First-principles data

Within HSE12, the (100) surface of RbCaCl3 (P4/mbm) (7.4 Å film) is found to have an ionization energy of 8.15 eV.